DFT results

Zr2Nb2CN3 (No. 160), (11-20) surface plane, 7.9 Å film / SevenNet-0 (machine-learned potential) / specific surface energy: 1.93 J m-2
MgRh2Zn2 (No. 127), (100) surface plane, 3.4 Å film / GGA-PBEsol / specific surface energy: 1.50 J m-2
MnFe2Co3 (No. 65), (100) surface plane, 8.3 Å film / MEAM (force field) / specific surface energy: 2.23 J m-2
SrZn3 (No. 59), (100) surface plane, 4.3 Å film / HISS (remark: doubtful: it includes the strain energy of another functional's geometry) / specific surface energy: 0.81 J m-2